With r²SCAN+rVV10, from the Fermi surface, we obtain for CaAuZn in Pnma, no. 62 a mean plasma frequency of 4.97 eV.
With r²SCAN+rVV10, from the Fermi surface, we obtain for NbWO2Cl4 in C2/m a mean plasma frequency of 2.54 eV.
Calculations on Zr6CoAl2 in P-62m, no. 189 with r²SCAN, from the Fermi surface yield a mean plasma frequency of 3.54 eV.
Experiment gives TaSi2 (P6222) a plasma energy of 2.6 eV (optical). With r²SCAN, from the Fermi surface, we obtain for C40 TaSi2 in P6222 a mean plasma frequency of 3.65 eV.
Calculations on LaTh2B2C3 in P2/m, no. 10 with r²SCAN+rVV10, from the Fermi surface yield a mean plasma frequency of 3.05 eV.
Calculations on LaRh3B2 in P6/mmm, no. 191 with r²SCAN+rVV10, from the Fermi surface yield a mean plasma frequency of 5.04 eV.
Calculations on TaNb5Te4 in Cmmm with r²SCAN+rVV10, from the Fermi surface yield a mean plasma frequency of 4.10 eV.
Calculations on L21 Co2MnAl with r²SCAN, from the Fermi surface yield a mean plasma frequency of 2.20 eV.
With r²SCAN, from the Fermi surface, we obtain for LiMnSe2 in P-3m1, no. 164 a mean plasma frequency of 2.73 eV.
Calculations on Re2Al in I4/mmm, no. 139 with r²SCAN+rVV10, from the Fermi surface yield a mean plasma frequency of 4.90 eV.
With PBEsol, from the Fermi surface, we obtain for Th2Al2C3 in C2/m, no. 12 a mean plasma frequency of 2.17 eV.
With r²SCAN+rVV10, from the Fermi surface, we obtain for NdCo2Ru2B4 in P-4, no. 81 a mean plasma frequency of 1.80 eV.
Calculations on W3NiB3 in Cmcm, no. 63 with r²SCAN+rVV10, from the Fermi surface yield a mean plasma frequency of 4.23 eV.
With r²SCAN+rVV10, from the Fermi surface, we obtain for Lu2Ni2Pb in Cmmm, no. 65 a mean plasma frequency of 4.88 eV.
Calculations on InNbS2 in P-6m2, no. 187 with r²SCAN, from the Fermi surface yield a mean plasma frequency of 3.19 eV.
Calculations on mitrofanovite Pt3Te4 in R-3m, no. 166 with r²SCAN, from the Fermi surface yield a mean plasma frequency of 4.74 eV.
With r²SCAN, from the Fermi surface, we obtain for ScBe12 in I4/mmm, no. 139 a mean plasma frequency of 5.11 eV.
With r²SCAN+rVV10, from the Fermi surface, we obtain for Nb2WO7F in Cmmm, no. 65 a mean plasma frequency of 3.44 eV.
With r²SCAN, from the Fermi surface, we obtain for NbPS in Immm, no. 71 a mean plasma frequency of 2.69 eV.
Calculations on CuAg3Al8 in P4/mmm with r²SCAN+rVV10, from the Fermi surface yield a mean plasma frequency of 7.44 eV.
Calculations on NiPdAs4 in P21/c, no. 14 with r²SCAN+rVV10, from the Fermi surface yield a mean plasma frequency of 2.20 eV.
With r²SCAN+rVV10, from the Fermi surface, we obtain for Lu2RhCl2 in P-3m1 a mean plasma frequency of 2.51 eV.
With r²SCAN+rVV10, from the Fermi surface, we obtain for Zr3Ir in I-42m, no. 121 a mean plasma frequency of 2.04 eV.
Calculations on AlB in P63/mmc, no. 194 with r²SCAN, from the Fermi surface yield a mean plasma frequency of 9.69 eV.
Calculations on Nb2CuC in P63/mmc, no. 194 with r²SCAN, from the Fermi surface yield a mean plasma frequency of 4.31 eV.
Calculations on ScNbB4 in P6/mmm with r²SCAN, from the Fermi surface yield a mean plasma frequency of 4.43 eV.
With r²SCAN, from the Fermi surface, we obtain for PdTl in P6/mmm a mean plasma frequency of 5.20 eV.
Calculations on SrNi2Ge in P63/mmc with r²SCAN+rVV10, from the Fermi surface yield a mean plasma frequency of 5.29 eV.
Calculations on Ni3InPbS2 in R-3m, no. 166 with r²SCAN, from the Fermi surface yield a mean plasma frequency of 3.52 eV.
With r²SCAN, from the Fermi surface, we obtain for ZrMnSi in Pnma, no. 62 a mean plasma frequency of 1.28 eV.
Calculations on Zr2PCl2 in P-3m1, no. 164 with r²SCAN, from the Fermi surface yield a mean plasma frequency of 4.38 eV.
With r²SCAN, from the Fermi surface, we obtain for Ru3Rh3Ge8 in I-4 a mean plasma frequency of 1.85 eV.